Calculated properties

rhombohedral Sc2CuKSe4 (R3m, No. 160) by r²SCAN → enthalpy of formation -1.57 eV/atom
rhombohedral FeCuSe2 (R3m, No. 160) by r²SCAN → enthalpy of formation -0.30 eV/atom
monoclinic WMnMg2O6 (P21/c, No. 14) by r²SCAN+U → enthalpy of formation -2.50 eV/atom
tetragonal FeCsSe2 (I-42d, No. 122) by r²SCAN+rVV10 → enthalpy of formation -0.88 eV/atom
ZrIrSi (Pnma) by GGA-PBE → enthalpy of formation -1.12 eV/atom
trigonal Bi2BaSb (P3121, No. 152) by optB86b-vdW → enthalpy of formation -0.53 eV/atom
tetragonal Bi3Ba4KO (I4/mcm, No. 140) by GGA-PBE → enthalpy of formation -1.27 eV/atom
GaInO3 II by HSE → enthalpy of formation -1.79 eV/atom
Nb2Rh6B (Fm-3m) by r²SCAN → enthalpy of formation -0.57 eV/atom
Li2FeO3 (C2/c) by r²SCAN+U → enthalpy of formation -1.86 eV/atom
monoclinic Bi3PtRhTe (P21, No. 4) by r²SCAN → enthalpy of formation -0.31 eV/atom
cubic Pt2Ra (Fd-3m, No. 227) by r²SCAN → enthalpy of formation -0.69 eV/atom
Ta2ReNi2 (I4/mmm) by GGA-PBE → enthalpy of formation -0.36 eV/atom
tetragonal Al2PtRh (P4/mmm, No. 123) by r²SCAN → enthalpy of formation -1.08 eV/atom
triclinic VTiMnMgO6 (P1, No. 1) by r²SCAN → enthalpy of formation -2.81 eV/atom
triclinic SnCu2Br6 (P-1, No. 2) by r²SCAN+rVV10 → enthalpy of formation -0.57 eV/atom